The reaction [C6H6N]* + Ru(tmm)(CO)3 → [C6H6N]Ru(tmm)(CO)2* + CO (Ru(tmm)(CO)3 = tricarbonyl(trimethylenemethane)ruthenium) at a full inhibitor layer of aniline (bound by aniline → C6H6N* + H*; 1.7 per nm²), less one molecule per cell, on unpassivated a-HfO2 slab without adsorbates (in-plane cell area 1.19 nm², pressure of the gas 10 Pa) was studied in transition-state theory on rev-vdW-DF2//r²SCAN+rVV10 (remark: not checked against measurements; an unconfirmed saddle; one patch of a glass that a learned potential made; the reference layer relaxed to a lower form; with estimated vibrations), where its log10 of the net rate per site in s⁻¹, ignoring competing reactions (150 °C) equals -10.2, its log10 of the net rate per site in s⁻¹, ignoring competing reactions (250 °C) equals -8.4 and its log10 of the net rate per site in s⁻¹, ignoring competing reactions (350 °C) equals -7.1.